When rhombohedral RbIrS2 [R-3m] is calculated with HSE, the theoretical energy band gap is 2.28 eV.